* hydrogenated amorphous SiC with 42 atomic percent hydrogen (simulated as Si40C44H60), reaction Si-C + HF → Si-F + H-C of one molecule with one Si-C bond, reaction at Si having 1 Si–H and 3 Si–C bonds, cleaving a representative 1.95 Å bond to C that is 4-fold coordinated by Si at 108°, 109° and 110° to the cleaved bond: r2SCAN+rVV10 (remark: the glass is a bond-switching model) computed band gap E_g at Γ of the pristine host (no molecule present) 3.07 eV, computed Γ-point band gap of the supercell in the pre-reaction complex 3.07 eV, computed band gap E_g of the simulation cell (Γ point, product) 3.09 eV
* hydrogenated amorphous silicon carbonitride (SiCN:H) with 39% H (modelled as Si36N22C28H54), reaction Si-N + HF → Si-F + H-N of one molecule with one Si-N bond, at one 1.72 Å bond picked as typical, with the attacked Si bonded to 3 N and 1 C, and the leaving N to 1 H and 2 Si at angles of 118° and 128° to the bond: PBE0-D3(BJ) on r2SCAN+rVV10 geometries (remark: the glass is a bond-switching model; the highest of 3 saddles; a higher saddle may lie on the way) computed zone-centre energy gap of the cell at the reaction's saddle point 5.58 eV